First-principles data

compound & system & theory & remark & core-level C 1s binding energy (from the vacuum level of the adsorbate-free surface, calibrated to one measured line) [eV] \\
\hline
dehydrated amorphous SiO2 with strained, exposed Si sites and 1.4 free OH/nm² & C atom (bonded to 3 H and S) of intact adsorbed MeSH, θ = 0.69 nm⁻² & PBEsol ΔSCF on r²SCAN+rVV10 geometries & its lab check passed, but had no case like this; one small patch, and a learned potential made the glass; the surface is metastable, as it has a lower form & 292.13 \\